r²SCAN run on hexagonal tungsten monophosphide (WP) (space group P6₃/mmc), (10-10) facet finished: vacuum work function = 4.8 eV
GGA-PBEsol run on CaGa2 (space group P6/mmm) finished: bulk modulus B = 41 GPa
r²SCAN run on tetragonal SrIr₂Sb₂ (space group P4/nmm) finished: atomic volume = 22 A^3/atom
r2SCAN+D4 run on Bi4Sb2Te3 (space group P-3m1) finished: ρ_calc = 8.01 g/cc
r2SCAN+rVV10 run on monoclinic Pd₃P₄S₂ (space group P2₁/c) finished: ρ_calc = 5.30 g/cc, energy relative to the most stable decomposition products = 10 meV atom⁻¹, cohesive energy of the solid = 4.23 eV per atom
HSE run on tetragonal CdBe₄Te₅ (space group P-4m2) finished: theoretical bandgap energy = 2.4 eV
r2SCAN+rVV10 run on SrPb2SeS2 (space group Immm) finished: magnetic moment per atom = 0.0 Bohr magnetons per atom
r²SCAN run on hexagonal ordered Ba₀.₅Ca₀.₅Hg₂ (space group P6/mmm), (11-23) facet finished: vacuum work function = 3.0 eV
Meep, on r2SCAN with the gap of HSE06 run on cubic SrTi₂SnO₆ (space group Fm-3m) finished: WGP extinction ratio at 248 nm = 42.8 dB, 248 nm transmittance as a wire-grid polarizer = 34 %
r2SCAN+rVV10 run on cubic thallium bismuth ditelluride (TlBiTe₂) (space group Fd-3m) finished: static relative permittivity = 122
r2SCAN+U run on tetragonal IrVO₄ (space group I4₁md) finished: heat of formation = -1.7 eV per atom
anisotropic Eliashberg theory in r2SCAN run on rock salt thulium monosulphide finished: anisotropic Eliashberg Tc (r2SCAN) = 4.4 K